When the (110) surface of GaAlAsSb in No. 26 (14.4-Å-thick slab) is calculated with hybrid DFT (HSE06), the calculated lowest direct bandgap is 1.506 eV.
We ran DFT (r2SCAN) on the (010) surface of InAl3P2As2 in No. 8 (4.0-Å-thick slab) and found that its calculated lowest direct bandgap is 2.506 eV.
When the (11-20) surface of RbGaSbH in P3m1 (8.7 Å film) is calculated with HISS, the calculated lowest direct bandgap is 2.383 eV.
When the (11-20) surface of RbScS2 in R-3m (9.5 Å film) is calculated with WC, the calculated lowest direct bandgap is 1.538 eV.
We ran DFT (PBEsol) on the (010) surface of FeSeS in No. 14 (8.3-Å-thick slab) (remark: doubtful: the gap is so narrow that the bands may be crossed or inverted) and found that its calculated lowest direct bandgap is 0.138 eV.
We ran HISS on the (010) surface of Pb2Sn2SeTe3 in No. 12 (11.1-Å-thick slab) and found that its calculated lowest direct bandgap is 0.448 eV.
We ran mBEEF on GeSi5 in P21/m and found that its calculated lowest direct bandgap is 1.137 eV.
When the (100) surface of Cu2InAlTe4 in I-4 (9.1 Å film) is calculated with r2SCAN+D4, the calculated lowest direct bandgap is 1.124 eV.